Calculated properties

the V-Co-Ru compound V₂CoRu (space group P4/mmm, #123) was studied in r²SCAN+rVV10 (remark: doubtful: the cells may be in different spin or electronic states, so their differences needn't come from the stated change), where its energy relative to the composition-weighted average of VRu and VCo in their Pm3̄m forms equals -15.99 meV/atom. A neutral Mg vacancy (next to 2 Ga and 10 Mg) in Mg14GaSn (space group P-6m2) (32-atom cell) was studied in MS-PBEl, where its density of electronic states g(E) within roughly 0.4 eV on either side of the Fermi level equals 0.404 states/eV per atom. Al substituting for Ga in Ti2GaC (space group R3m) (14.3% Al) was studied in r2SCAN meta-GGA, where its density of electronic states g(E) within roughly 0.4 eV on either side of the Fermi level equals 0.378 states/eV per atom. Within SevenNet-l3i5 (machine-learned potential), the Ca-In-Ir-Sn compound CaIn₂Ir₄Sn₄ (space group I4̄2m, #121) is found to have a formation energy from the elements of -0.4 eV per atom.